DFT results

With LDA, we obtain for a (100) surface slab of CaSi (about 11 Å thick, with strontium in place of the outermost calcium) a WF of 3.35 eV.